Q: What does r2SCAN give for an In atom (bonded to 6 O; 3.86 Å from the defect) at an O vacancy holding one H (charge +1; as H on metal; the missing O was bonded to 3 In and 1 Ga; nearest metals Ga at 2.0 Å, In at 2.3 Å, In at 2.4 Å, In at 2.5 Å and In at 2.9 Å) in amorphous indium gallium zinc oxide with an atomic ratio of In:Ga:Zn = 3:1:1 (remark: such values missed their lab check, which had only other elements; a learned potential made the glass)?
A: The indium-115 quadrupolar coupling C_Q is 230 MHz and the quadrupolar asymmetry is 0.88.

Q: What does r2SCAN give for an In atom (bonded to 5 O at 2.08 to 2.19 Å) in a-InGaZnO$_{4}$ (cooling rate 3 K/ps) (sample 2, generated by quenching, no defect introduced) (remark: such values missed their lab check, which had only other elements; a learned potential made the glass)?
A: The indium-115 quadrupolar coupling C_Q is -139 MHz and the quadrupolar asymmetry is 0.81.

Task: estimate the LAK on r2SCAN geometries result for an In atom (bonded to 5 O at 2.08 to 2.33 Å) in amorphous indium gallium zinc oxide with an atomic ratio of In:Ga:Zn = 2:1:1 (sample 5, generated by quenching, no defect introduced) (remark: such values missed their lab check, which had only other elements; a learned potential made the glass; the sign means little, as η is near 1).
Answer: indium-115 quadrupolar coupling C_Q -139 MHz

Q: What does r2SCAN give for an In atom (with a share of the trapped electrons; neighbours O at 2.06, 2.15 and 2.16 Å; nearest metal In at 2.87 Å; 1.28 Å from the defect) at an O vacancy holding one H (charge -1; as H on metal; the missing O was bonded to 2 In and 2 Zn; nearest metals In at 1.3 Å, In at 1.7 Å, In at 2.8 Å, Zn at 3.8 Å and Ga at 3.8 Å) in amorphous indium gallium zinc oxide with an atomic ratio of In:Ga:Zn = 3:1:2 (remark: such values missed their lab check, which had only other elements; a learned potential made the glass; metals trap two of the electrons, and in HSE06 such forms are almost never as stable as charge +1)?
A: The indium-115 quadrupolar coupling C_Q is 379 MHz and the quadrupolar asymmetry is 0.51.

Task: estimate the r2SCAN result for an In atom (bonded to 5 O and 1 H; to 5 O without the defect; 1.95 Å from the defect) at an O vacancy holding two H (charge +2; as one H on metal and a hydroxyl; the missing O was bonded to 1 In, 2 Ga and 1 Zn; nearest metals Zn at 1.8 Å, In at 2.0 Å, Ga at 2.4 Å, Ga at 2.8 Å and Ga at 3.2 Å) in amorphous In-Ga-Zn oxide (In:Ga:Zn = 1:2:1) (remark: such values missed their lab check, which had only other elements; a learned potential made the glass; includes a lasting rearrangement of the glass; the sign means little, as η is near 1).
Answer: indium-115 quadrupolar coupling C_Q 103 MHz and quadrupolar asymmetry 0.93

Q: What does HSE06 on r2SCAN geometries give for an In atom (bonded to 6 O; 3.85 Å from the defect) at interstitial H (charge -1; as a hydroxyl; nearest metals Zn at 2.4 Å, In at 2.6 Å, In at 2.6 Å, In at 3.0 Å and In at 3.0 Å) in amorphous indium gallium zinc oxide with an atomic ratio of In:Ga:Zn = 4:2:3 (remark: such values missed their lab check, which had only other elements; a learned potential made the glass; it may ionize in a larger cell; metals trap two of the electrons, and in HSE06 such forms are almost never as stable as charge +1; includes a lasting rearrangement of the glass)?
A: The indium-115 quadrupolar coupling C_Q is -238 MHz.

Task: estimate the HSE06 on r2SCAN geometries result for an In atom (bonded to 5 O at 2.06 to 2.21 Å) in non-crystalline In-Ga oxide of metal composition In:Ga = 3:1 (sample 1, generated by quenching, no defect introduced) (remark: such values missed their lab check, which had only other elements; a learned potential made the glass).
Answer: indium-115 quadrupolar coupling C_Q -235 MHz

Task: estimate the LAK on r2SCAN geometries result for an In atom (neighbours O at 2.08, 2.13, 2.13 and 2.27 Å; H at 1.84 Å; nearest metal In at 3.31 Å; 1.84 Å from the defect) at an O vacancy holding one H (charge +1; as H on metal; the missing O was bonded to 4 In; nearest metals In at 2.1 Å, In at 2.2 Å, In at 2.3 Å, In at 2.6 Å and In at 3.5 Å) in amorphous indium gallium zinc oxide with an atomic ratio of In:Ga:Zn = 10:1:1 (remark: such values missed their lab check, which had only other elements; a learned potential made the glass).
Answer: indium-115 quadrupolar coupling C_Q 72 MHz and quadrupolar asymmetry 0.45

Task: estimate the r2SCAN result for an In atom (bonded to 6 O; 3.59 Å from the defect) at interstitial H (charge -1; as a hydroxyl; nearest metals In at 2.6 Å, Zn at 2.7 Å, In at 2.8 Å, Zn at 2.8 Å and Zn at 2.9 Å) in non-crystalline In-Zn oxide of metal composition In:Zn = 1:2 (remark: such values missed their lab check, which had only other elements; a learned potential made the glass; metals trap two of the electrons, and in HSE06 such forms are almost never as stable as charge +1; includes a lasting rearrangement of the glass).
Answer: indium-115 quadrupolar coupling C_Q 285 MHz and quadrupolar asymmetry 0.31

Q: What does LAK on r2SCAN geometries give for an In atom (bonded to 5 O; 2.88 Å from the defect) at interstitial H (charge +1; as a hydroxyl; nearest metals Zn at 2.4 Å, In at 2.7 Å, In at 2.9 Å, In at 2.9 Å and In at 2.9 Å) in amorphous In-Ga-Zn oxide (In:Ga:Zn = 5:1:3) (remark: such values missed their lab check, which had only other elements; a learned potential made the glass; includes a lasting rearrangement of the glass)?
A: The indium-115 quadrupolar coupling C_Q is -290 MHz.

Q: What does LAK on r2SCAN geometries give for an In atom (bonded to 5 O; 3.52 Å from the defect) at an O vacancy holding one H (charge -1; as H on metal; the missing O was bonded to 1 In, 1 Ga and 1 Zn; nearest metals Ga at 1.6 Å, In at 2.2 Å, Zn at 2.9 Å, In at 3.3 Å and In at 3.5 Å) in amorphous indium gallium zinc oxide with an atomic ratio of In:Ga:Zn = 5:1:6 (remark: such values missed their lab check, which had only other elements; a learned potential made the glass; it may ionize in a larger cell; metals trap two of the electrons, and in HSE06 such forms are almost never as stable as charge +1)?
A: The indium-115 quadrupolar coupling C_Q is -215 MHz.

Task: estimate the r2SCAN result for an In atom (bonded to 6 O; 2.23 Å from the defect) at an O vacancy (charge 0; the missing O was bonded to 1 In and 2 Ga; nearest metals Ga at 1.3 Å, Ga at 1.6 Å, In at 2.2 Å, In at 3.4 Å and Ga at 3.4 Å) in amorphous In-Ga-Zn oxide (In:Ga:Zn = 1:4:1) (remark: such values missed their lab check, which had only other elements; a learned potential made the glass).
Answer: indium-115 quadrupolar coupling C_Q 186 MHz and quadrupolar asymmetry 0.85